{"compound": "Pnma Sb2Se3 (100)/P4mm PbTiO3 (100)", "method": "r2SCAN+rVV10 with HSE06 band edges", "valence offset (film less substrate) [eV]": 0.20, "conduction offset (film less substrate) [eV]": -1.32}
{"compound": "F-43m CdSe (110)/I-42d AgAlTe2 (110), coincidence cell 3", "method": "r2SCAN+rVV10", "remark": "this method missed its lab check", "valence offset (film less substrate) [eV]": -0.75, "conduction offset (film less substrate) [eV]": -1.41}
{"compound": "Pa-3 ZnSe2 (100)/F-43m GaN (100)", "method": "r2SCAN+rVV10 with HSE06 band edges", "valence offset (film less substrate) [eV]": 2.48, "conduction offset (film less substrate) [eV]": 1.13}
{"compound": "I-4 BPO4(100) on F-43m InSb(100)", "method": "r2SCAN+rVV10 with HSE06 band edges", "valence offset (film less substrate) [eV]": -7.84, "conduction offset (film less substrate) [eV]": 1.71}
{"compound": "Cmcm SnSe (010)/Pnnm RuAs2 (101)", "method": "r2SCAN+rVV10 with HSE06 band edges", "valence offset (film less substrate) [eV]": 0.27, "conduction offset (film less substrate) [eV]": -0.24}
{"compound": "Fm-3m ZrO2 (110)/P-4m2 AlInP2 (100) [zincblende (110)]", "method": "r2SCAN+rVV10 with HSE06 band edges", "valence offset (film less substrate) [eV]": -3.16, "conduction offset (film less substrate) [eV]": -0.35}
{"compound": "I-42d AgAlSe2 (110)/I-42d CdGeAs2 (110)", "method": "r2SCAN+rVV10", "remark": "not checked against measurements", "valence offset (film less substrate) [eV]": -0.85, "conduction offset (film less substrate) [eV]": 0.80}
{"compound": "P4mm PbTiO3(100) on P-3m1 SnSe2(0001)", "method": "r2SCAN+rVV10 with HSE06 band edges", "valence offset (film less substrate) [eV]": 0.44, "conduction offset (film less substrate) [eV]": 2.03}
{"compound": "P-3c1 Mg4Ta2O9 (0001)/R-3m Sr3P2O8 (0001)", "method": "r2SCAN+rVV10 with HSE06 band edges", "valence offset (film less substrate) [eV]": 0.13, "conduction offset (film less substrate) [eV]": -1.52}
{"compound": "I-42d ZnSnAs2 (100)/I-42d CdSnP2 (100), coincidence cell 2", "method": "r2SCAN+rVV10 with dielectric-dependent hybrid r2SCAN band edges", "remark": "not checked against measurements", "valence offset (film less substrate) [eV]": 0.47, "conduction offset (film less substrate) [eV]": -0.20}
{"compound": "Pnma GdAlO3 (100)/R-3 ZnTiO3 (10-14)", "method": "r2SCAN+rVV10 with HSE06 band edges", "remark": "4f levels left out", "valence offset (film less substrate) [eV]": 0.38, "conduction offset (film less substrate) [eV]": 2.45}
{"compound": "I4/mcm BaTe2 (100)/Fm-3m SrO (100)", "method": "r2SCAN+rVV10 with HSE06 band edges", "valence offset (film less substrate) [eV]": 1.96, "conduction offset (film less substrate) [eV]": -1.73}
{"compound": "P4mm PbTiO3(100) on Cm ScAl3N4(010) [wurtzite (11-20)]", "method": "r2SCAN+rVV10 with HSE06 band edges", "valence offset (film less substrate) [eV]": 0.39, "conduction offset (film less substrate) [eV]": -1.80}
{"compound": "P2_1/c Bi2O3 (10-1)/P-4m2 Ga2AsP (001) [zincblende (100)]", "method": "r2SCAN+rVV10 with HSE06 band edges", "valence offset (film less substrate) [eV]": -1.69}
{"compound": "P-3m1 Rb2PtC2 (10-10)/P-31m CaSb2O6 (10-12)", "method": "r2SCAN+rVV10 with HSE06 band edges", "valence offset (film less substrate) [eV]": 3.35, "conduction offset (film less substrate) [eV]": 0.03}
{"compound": "I-42d AgAlSe2 (103)/I-42d AgGaSe2 (103), coincidence cell 4", "method": "r2SCAN+rVV10 with dielectric-dependent hybrid r2SCAN band edges", "remark": "not checked against measurements", "valence offset (film less substrate) [eV]": -0.40, "conduction offset (film less substrate) [eV]": 0.78}
{"compound": "F-43m InP (100)/F-43m CuBr (100), coincidence cell 2", "method": "r2SCAN+rVV10 with dielectric-dependent hybrid r2SCAN band edges", "remark": "not checked against measurements", "valence offset (film less substrate) [eV]": -0.07, "conduction offset (film less substrate) [eV]": -1.21}
{"compound": "P2_1/m HfSe3 (001)/R-3m GeSb2Te4 (0001)", "method": "r2SCAN+rVV10 with HSE06 band edges", "valence offset (film less substrate) [eV]": -0.69}
{"compound": "Ia-3 Dy2O3(110) on P42/nmc HfO2(100)", "method": "r2SCAN+rVV10 with HSE06 band edges", "remark": "4f levels left out", "valence offset (film less substrate) [eV]": -0.10, "conduction offset (film less substrate) [eV]": -0.91}
{"compound": "Pmn2_1 Cu2MgSiS4 (110)/I4_1/amd YVO4 (110)", "method": "r2SCAN+rVV10 with HSE06 band edges", "valence offset (film less substrate) [eV]": 3.35, "conduction offset (film less substrate) [eV]": 2.01}
{"compound": "P4/nmm BiOCl(001) on P63/mmc CuScO2(11-20)", "method": "r2SCAN+rVV10 with HSE06 band edges", "valence offset (film less substrate) [eV]": -2.90}
{"compound": "P4_12_12 TeO2 (101)/R-3c CaCO3 (0001)", "method": "r2SCAN+rVV10 with HSE06 band edges", "valence offset (film less substrate) [eV]": -0.19, "conduction offset (film less substrate) [eV]": -3.19}
{"compound": "Fm-3m CeO2 (110)/Cmce P (010)", "method": "r2SCAN+rVV10 with HSE06 band edges", "valence offset (film less substrate) [eV]": -1.71, "conduction offset (film less substrate) [eV]": 1.37}
{"compound": "I-42d CdSnAs2(110) on F-43m CdSe(110)", "method": "HSE", "remark": "not checked against measurements", "valence offset (film less substrate) [eV]": 0.89, "conduction offset (film less substrate) [eV]": -0.31}